{"formula": "FeCoIr₂", "sg": "#123", "xc": "r2SCAN", "field gradient's asymmetry (Fe)": 0.80}
{"formula": "WRhPt", "sg": "#44", "xc": "r2SCAN", "field gradient's asymmetry (W)": 0.49, "field gradient Vzz (Pt) [×10²¹ V/m²]": -7.22, "field gradient's asymmetry (Pt)": 0.72}
{"formula": "Fe₄CoIr₅", "sg": "#47", "xc": "r2SCAN", "field gradient's asymmetry (Co)": 0.29}
{"formula": "Rb2K2OsO4", "sg": "C2/m", "xc": "r2SCAN", "field gradient's asymmetry (O)": 0.27}
{"formula": "Mg2Ni3Ir", "sg": "P63/mmc", "xc": "r2SCAN", "field gradient's asymmetry (Ni)": 0.14}
{"formula": "LaYAu₃", "sg": "#63", "xc": "r2SCAN", "field gradient's asymmetry (La)": 0.66}
{"formula": "WNi2Ir", "sg": "Pmmn", "xc": "r2SCAN", "field gradient's asymmetry (W)": 0.21}
{"formula": "NiAu₂InO₆", "sg": "#15", "xc": "r2SCAN+U", "field gradient's asymmetry (Ni)": 0.20, "field gradient Vzz (Au) [×10²¹ V/m²]": 8.98, "field gradient's asymmetry (Au)": 0.90}
{"formula": "Ti₅RhIr₆", "sg": "#71", "xc": "r2SCAN", "field gradient's asymmetry (Rh)": 0.28}
{"formula": "VRh₂Pt₈", "sg": "#12", "xc": "r2SCAN", "field gradient's asymmetry (Rh)": 0.11}
{"formula": "Ba2RhPtBi4", "sg": "Amm2", "xc": "r2SCAN+rVV10", "field gradient's asymmetry (Rh)": 0.06, "field gradient Vzz (Pt) [×10²¹ V/m²]": 2.73, "field gradient's asymmetry (Pt)": 0.14}
{"formula": "LaSbO", "sg": "C2/m", "xc": "r2SCAN", "field gradient's asymmetry (O)": 0.81}
{"formula": "Ca₂Pt₃Ge₂", "sg": "#12", "xc": "r2SCAN", "field gradient's asymmetry (Ge)": 0.58}
{"formula": "Zr₂PtAl₂", "sg": "#127", "xc": "r2SCAN", "field gradient's asymmetry (Al)": 0.20}
{"formula": "Fr₂AgCl₇", "sg": "#139", "xc": "r2SCAN+rVV10", "field gradient's asymmetry (Fr)": 0.00}
{"formula": "CoPt₂Zn", "sg": "#47", "xc": "r2SCAN", "field gradient's asymmetry (Co)": 0.61, "field gradient Vzz (Pt) [×10²¹ V/m²]": 19.3, "field gradient's asymmetry (Pt)": 0.02}
{"formula": "LaAuCd₂", "sg": "#63", "xc": "r2SCAN", "field gradient's asymmetry (La)": 0.08, "field gradient Vzz (Au) [×10²¹ V/m²]": 26.8, "field gradient's asymmetry (Au)": 0.06}
{"formula": "AgAu₅Al₄", "sg": "#71", "xc": "r2SCAN", "field gradient's asymmetry (Ag)": 0.48}
{"formula": "La₃GaN", "sg": "#63", "xc": "r2SCAN+rVV10", "field gradient's asymmetry (N)": 0.02}
{"formula": "VRh₃Pt₂", "sg": "#65", "xc": "r2SCAN", "field gradient's asymmetry (V)": 0.14}
{"formula": "FeCoPt₃", "sg": "#11", "xc": "r2SCAN", "field gradient's asymmetry (Fe)": 0.94}
{"formula": "Ce₃NiPt₂InSn₂", "sg": "#38", "xc": "r2SCAN", "field gradient's asymmetry (In)": 0.21}
{"formula": "Co₂IrO₆", "sg": "#136", "xc": "r2SCAN+U", "field gradient's asymmetry (Co)": 0.26, "field gradient Vzz (Ir) [×10²¹ V/m²]": -40.3, "field gradient's asymmetry (Ir)": 0.33}
{"formula": "La₃IrGa₃Ge₂", "sg": "#189", "xc": "r2SCAN", "field gradient's asymmetry (La)": 0.41, "field gradient Vzz (Ir) [×10²¹ V/m²]": 2.91, "field gradient's asymmetry (Ir)": 0.00}